First-principles data

r2SCAN on HSE06 geometries run on 2H-AlN, rhenium-for-aluminum substitution, charge +2, spin 1, about C3v symmetry, nucleus: Re with 4 N at 1.91 to 1.97 Å, part of the defect and with the most spin (remark: transition-metal guests' couplings missed their lab check; the orbital term is left out, and may be large) finished: anisotropic ¹⁸⁷Re hyperfine constant b (A∥ = a + 2b) = 49.9 MHz
r2SCAN+rVV10//rev-vdW-DF2 run on reaction Cu(hfac)(cod)(g) + 2 Al(CH3CH(CH2)CH3)3(g) → CuAl2(s) + cod(g) + 3/5 CF2CCHCCF(g) + 11/10 CH3CH(CH3)CH3(g) + 49/10 CH3C(CH2)CH3(g) + 2 CO(g) + 21/5 HF(g), cod: 1,5-cyclooctadiene, hfac: hexafluoroacetylacetonate (remark: this method missed its lab check, putting depositions too far uphill) finished: E_elec(products) − E_elec(reactants) = 6.43 eV, Gibbs free energy of reaction at 200 °C and 1 bar partial pressure of each gas = -2.47 eV, Gibbs free energy of reaction at 300 °C and 1 bar partial pressure of each gas = -4.18 eV, Gibbs free energy of reaction at 400 °C and 1 bar partial pressure of each gas = -5.89 eV
DFT-HSE06 run on 3C-SiC, beryllium-for-silicon substitution, 3C polytype, charge 0, spin 1, about C2v symmetry, nucleus: Si with 4 C at 1.87 to 1.90 Å, 1.87 Å from the atom with the most spin, mean of 2 alike (remark: the isotropic part lacks core polarization) finished: ²⁹Si HFC Axx (principal value of smallest magnitude) = 9.78 MHz, middle principal silicon-29 HFC value by magnitude = 11.7 MHz, largest-magnitude principal value of the ²⁹Si hyperfine tensor = 12.4 MHz
r2SCAN with half a core hole run on In-Ga-Zn oxide (amorphous, 5:1:6 metal atomic ratio), O atom (neighbours Zn at 1.90 Å (which has 4 O), Zn at 1.90 Å (4 O), Zn at 2.00 Å (4 O), Zn at 2.05 Å (4 O)), defect-free, quenched sample 6, 1 eV broadening, energy scale calibrated to ZnO's measured peak (remark: such values missed their lab check; a learned potential made the glass) finished: oxygen K-edge XAS onset (0.25 Mb cross-section threshold) = 532.10 eV, centroid energy of the O K-edge absorption spectrum between 528 and 548 eV = 539.02 eV, O K-edge XAS peak position (1st of 4 peaks) = 534.3 eV, energy of the 2nd of 4 peaks in the O K-edge XANES = 537.3 eV, photon energy at the 3rd of 4 O K-edge absorption maxima = 543.3 eV, photon energy of the 4th of 4 absorption maxima at the oxygen K edge = 545.3 eV